First-principles data

Crystal; Symmetry; Case; Functional; Closest beryllium–phosphorus distance, charge state -1 [angstrom]; off-center distance of the Be dopant, charge state -1 [angstrom]
Al3 Ga1 P4; No. 215; Be on the Ga site (BeGa), atomically ordered alloy; r2SCAN; 2.23; 0.00